Computed values

At the r2SCAN+rVV10 level, a neutral N atom on Si's site in H-covered Si(001)-2×1, strained by +1.5% in its plane (2.44 nm² cell) (remark: this method missed its lab check; includes a rearrangement of the surface) shows an E_seg(9→1), top layer, negative = favourable of -0.85 eV, an energy of the atom in the third layer between the dimer rows relative to the ninth layer of 0.28 eV, a ΔE_seg (L9 → L3, sub-dimer-row site), <0 favourable of -0.61 eV, an energy of the atom in the fourth layer between the dimer rows relative to the ninth layer of 0.21 eV, an E_seg(9→4), site below a dimer row, negative = favourable of -0.28 eV and a segregation energy from layer 9 to layer 6, negative if favorable of 0.01 eV.